First-principles data

a shorted capacitor of wurtzite Al0.67Sc0.33N (0001) between Pt(111) electrodes, 8 cation planes thick, ordered alloy with zigzag chains of the rarer cation, fcc Pt strained to fit the film, abrupt single-domain model, with 1 N removed and 1 O added for each outermost cation at its top interface, polarized away from the top interface | RPBE on r²SCAN+rVV10 geometries (remark: the same calculation in HSE06 missed its lab check) | electron Schottky barrier height with polarization pointing away from the interface 1.62 eV | electron Schottky barrier height with polarization pointing toward the interface 1.97 eV | hole barrier height for polarization directed away from the interface 1.42 eV | hole Schottky barrier height with polarization pointing toward the interface 1.07 eV
T-phase (P4mm) PbTiO3 (001) layer between two grounded Au (001) contacts, 17-cation-plane film with PbO termination, fcc Au electrodes coherently strained to the film, sharp interfaces, single domain | PBEsol with a finer k-mesh on r²SCAN+rVV10 geometries (remark: the same calculation in HSE06 missed its lab check; the electrode is strained by up to 5.7%) | electron Schottky barrier height with polarization pointing away from the interface 1.36 eV | electron Schottky barrier height with polarization pointing toward the interface 0.30 eV | hole barrier height for polarization directed away from the interface 0.27 eV | hole Schottky barrier height with polarization pointing toward the interface 1.33 eV
(001)-oriented tetragonal P4mm PbTiO3 sandwiched between a SrO-terminated SrRuO3(001) bottom electrode and a SrO-terminated SrMoO3(001) top electrode, electrodes shorted, 17 cation planes thick, ending in TiO2, cubic perovskite SrRuO3 and cubic perovskite SrMoO3 strained to fit the film, abrupt single-domain model, polarized away from the top interface | TASK on r²SCAN+rVV10 geometries (remark: the same calculation in HSE06 missed its lab check; carriers spilled into the film in r2SCAN+rVV10, so barriers and fields reflect a pinned band edge, not the interface) | electron Schottky barrier height with polarization pointing away from the interface 1.01 eV | electron Schottky barrier height with polarization pointing toward the interface -0.42 eV | hole barrier height for polarization directed away from the interface 1.48 eV | hole Schottky barrier height with polarization pointing toward the interface 2.92 eV
a shorted capacitor of polar (Pca21) Hf0.5Zr0.5O2 (001) between Ti-ended TiN(111) electrodes, 8 cation planes thick, ordered alloy, rock-salt TiN strained to fit the film, abrupt single-domain model, polarization counted from cubic fluorite, with Al in place of the metal of the electrode's first plane at its top interface, polarized toward the top interface | spin-polarized r²SCAN+rVV10 on geometries relaxed without spin (remark: the same calculation in HSE06 missed its lab check; electrons in the film probably pin an interface's barrier; the film became distorted at an interface) | electron Schottky barrier height with polarization pointing away from the interface 0.94 eV | electron Schottky barrier height with polarization pointing toward the interface 0.28 eV | hole barrier height for polarization directed away from the interface 3.66 eV | hole Schottky barrier height with polarization pointing toward the interface 4.32 eV